## Zr2FeNiSb2 (I-42d, tetragonal)
evGW0 from r²SCAN results
lowest direct quasiparticle bandgap at the evGW₀ level: 1.15 eV

## Ba6Ga10Al2O23(O2) (C2, monoclinic)
evGW0 from r²SCAN results
lowest direct quasiparticle bandgap at the evGW₀ level: 6.31 eV

## Y4Al4O11 (P1, triclinic)
evGW0 from r²SCAN results
lowest direct quasiparticle bandgap at the evGW₀ level: 3.94 eV

## LiSc2PSe2 (P-3m1, trigonal)
evGW0 from r²SCAN results
lowest direct quasiparticle bandgap at the evGW₀ level: 2.66 eV

## Cs6CdCl8 (Fm-3m, cubic)
evGW0 from r²SCAN results
lowest direct quasiparticle bandgap at the evGW₀ level: 7.35 eV

## La6Zn2O6Te2Se3 (I-4m2)
evGW0 from r²SCAN results
lowest direct quasiparticle bandgap at the evGW₀ level: 3.20 eV

## BaSrTeSe (R3m, rhombohedral)
evGW0 from r²SCAN results
lowest direct quasiparticle bandgap at the evGW₀ level: 3.88 eV

## ordered Mg0.75Zn0.25O (Pm-3m, cubic)
evGW0 from r²SCAN results
lowest direct quasiparticle bandgap at the evGW₀ level: 6.71 eV

## KIn3As2Se2 (I-4m2, tetragonal)
evGW0 from r²SCAN results
lowest direct quasiparticle bandgap at the evGW₀ level: 1.36 eV

## WSi2N4 (R3m, rhombohedral)
evGW0 from r²SCAN results
lowest direct quasiparticle bandgap at the evGW₀ level: 3.18 eV

## ZrSn3O8 (Pmn21, orthorhombic)
evGW0 from r²SCAN results
lowest direct quasiparticle bandgap at the evGW₀ level: 3.80 eV

## La2GaN3 (C2/c, monoclinic)
evGW0 from r²SCAN results
lowest direct quasiparticle bandgap at the evGW₀ level: 3.01 eV

## Tl4SiCS6 (P-1, triclinic)
evGW0 from r²SCAN results
lowest direct quasiparticle bandgap at the evGW₀ level: 2.96 eV

## LiSb3O8 (Immm, orthorhombic)
evGW0 from r²SCAN results
lowest direct quasiparticle bandgap at the evGW₀ level: 3.25 eV

## BaGeF6 (R-3, rhombohedral)
evGW0 from r²SCAN results
lowest direct quasiparticle bandgap at the evGW₀ level: 11.94 eV

## ordered GaSb0.5P0.5 (I-42d, tetragonal)
evGW0 from r²SCAN results
lowest direct quasiparticle bandgap at the evGW₀ level: 1.80 eV